Simulation summary

cubic diamond (C), substitutional sulfur dopant (S_C), charge -1, spin 1/2, about C2v symmetry, nucleus: C with 3 C at 1.52 to 1.53 Å and 1 S at 1.79 Å, 1.79 Å from the atom with the most spin, mean of 2 alike
functional: HSE06
remark: probably depends on the cell's size
principal ¹³C hyperfine value (smallest in size): 156 MHz
principal ¹³C hyperfine value (middle in size): 157 MHz
principal ¹³C hyperfine value (largest in size): 180 MHz
core-polarization part of the isotropic ¹³C hyperfine coupling: -5.70 MHz

3C-SiC (F-43m), Zn on Si's site, 3C polytype, charge -1, spin 1/2, about C3v symmetry, nucleus: C with 4 Si at 1.88 to 1.90 Å, 2.93 Å from the atom with the most spin, mean of 3 alike
functional: HSE06
principal ¹³C hyperfine value (smallest in size): 8.37 MHz
principal ¹³C hyperfine value (middle in size): 8.57 MHz
principal ¹³C hyperfine value (largest in size): 23.5 MHz
core-polarization part of the isotropic ¹³C hyperfine coupling: -5.30 MHz

bixbyite In2O3 (Ia-3), C on O's site next to Ga on In's site, charge +3, spin 1/2, on the In site with 6 O at a mean 2.19 Å, about C1 symmetry, nucleus: C with 2 O at 1.27 Å and 1 Ga at 1.91 Å, part of the defect, 4.35 Å from the atom with the most spin
functional: HSE06
remark: probably depends on the cell's size
principal ¹³C hyperfine value (smallest in size): 11.2 MHz
principal ¹³C hyperfine value (middle in size): 12.1 MHz
principal ¹³C hyperfine value (largest in size): 19.7 MHz
core-polarization part of the isotropic ¹³C hyperfine coupling: -2.05 MHz

ordered Hf0.5Zr0.5O2 (Pc), carbon-carbon pair (C_O–C_O), polar orthorhombic phase, Hf and Zr in alternate (001) planes, charge +1, spin 1/2, on the O site with 2 Hf and 2 Zr at a mean 2.19 Å and the O site with 2 Hf and 2 Zr at a mean 2.19 Å, about C1 symmetry, nucleus: C with 1 C at 1.30 Å, 2 Zr at 2.24 to 2.28 Å and 2 Hf at 2.43 to 2.62 Å, part of the defect and with the most spin
functional: HSE06
remark: this charge is never the stable one
principal ¹³C hyperfine value (smallest in size): -22.7 MHz
principal ¹³C hyperfine value (middle in size): -23.2 MHz
principal ¹³C hyperfine value (largest in size): 54.1 MHz
core-polarization part of the isotropic ¹³C hyperfine coupling: -27.9 MHz